{"compound": "Sr8Zr7RuO24(021)", "space_group": "#2", "method": "r²SCAN", "specific surface energy [J/m^2]": 1.35}
{"compound": "mu-Mo6Co7", "method": "r²SCAN", "remark": "the magnetic order is undecided", "max. atomic moment [Bohr magnetons]": 1.91, "magnetization [T]": 0.82, "magnitude of the spin polarisation of the Fermi-level density of states [%]": 14, "lowest energy among non-FM spin configurations, referenced to FM [meV per magnetic atom]": 3}
{"compound": "RbInO2(10-17)", "space_group": "#166", "method": "r²SCAN+rVV10", "specific surface energy [J/m^2]": 0.75}
{"compound": "Cu8CoAl15O32", "space_group": "#12", "method": "r²SCAN+U", "cell volume per atom [A^3/atom]": 9.3}